First-principles data

[DFT-r2SCAN] intermetallic ScRh4Sn3 (space group I4/mmm, #139): real dielectric function ε_1(633 nm) = 2.9, imaginary permittivity ε″ at 633 nm = 15
[r2SCAN+rVV10] Lu5Au2Te2 (space group Cmce): Bader partial charge averaged over Lu sites = 1.61 e, Bader partial charge averaged over Au sites = -2.52 e, Bader partial charge averaged over Te sites = -1.51 e
[r2SCAN+rVV10] intermetallic Mg2PbBi2 (space group P-3m1, #164): ab-plane effective electron mass = 0.068 m_e, electron effective mass m_e* along the c direction = 1.0 m_e
[DFT-r2SCAN] Ti3IrSe6 (space group R-3): density of states at the Fermi energy = 0.56 per eV per atom
[DFT-r2SCAN] intermetallic Ba3Ag2In3 (space group Cmcm, #63): 5p orbital population per Ba atom (occupied states) = 6.0, band center ε_5p − E_F of occupied Ba states = -14.00 eV, 4d orbital population per Ag atom (occupied states) = 9.8, band center ε_4d − E_F of occupied Ag states = -4.75 eV, 5s orbital population per In atom (occupied states) = 1.6, band center ε_5s − E_F of occupied In states = -5.21 eV
[DFT-r2SCAN] intermetallic Sr3CaCu (space group Pm-3m, #221): average imaginary part of the interband relative permittivity (800–2500 nm) = 25
[DFT-r2SCAN] Hf3GeC (space group Cmcm, #63): E_f = -0.87 eV atom⁻¹
[r2SCAN+rVV10 shifted to the HSE06 gap] Tl2TcBr2F4 (space group C2/m): zero-frequency electronic refractive index = 2.06, high-frequency dielectric constant ε_∞ = 4.24, n at 589 nm = 2.15, long-wavelength refractive-index anisotropy = 0.280, optical birefringence at 589 nm = 0.352, constringence = 15